O_i-O_i in cubic In2O3 (defect charge of 0) was studied in r2SCAN, where its Bader charge of In (mean over 2 atoms 2.9 Å from the defect's centre) equals 1.96 e, its Bader charge of O (one atom 3.1 Å from the defect's centre) equals -1.28 e, its Bader charge of O (one atom 3.2 Å from the defect's centre) equals -1.28 e, its Bader charge of O (mean over 2 atoms 3.6 Å from the defect's centre) equals -1.28 e, its Bader charge of O (mean over 2 atoms 3.7 Å from the defect's centre) equals -1.27 e and its Bader charge of O (mean over 2 atoms 4.0 Å from the defect's centre) equals -1.29 e.

Within r2SCAN on r2SCAN+rVV10 geometries, a surface In atom (bonded to 4 O, and to F of the adsorbate; 1.2 Å below the adsorbate-free surface's top heavy atom) beside reacted ClF3 (split into ClF2 (on In and O) and F (on Zn)) on bare a-InGaZnO4 (θ = 0.86 nm⁻²) (remark: one small patch, and a learned potential made the glass; other products may be lower) is found to have a Bader charge of In (ground state) of 1.90 e and a Bader charge of In (with the core hole, counting its charge) of 2.34 e.

A Si_P center in zinc-blende InP (F-43m, no. 216) (defect charge of -1) was studied in r2SCAN, where its Bader charge of In (mean over 4 atoms 2.5 Å from the defect's centre) equals 0.65 e and its Bader charge of P (mean over 11 atoms 4.2 Å from the defect's centre) equals -0.83 e.